formula; space group; system; method; calculated electronic band gap [eV]
Hf3Pd2In3(10-10) surface; P-62m; film thickness 19.3 Å; r²SCAN; 0.00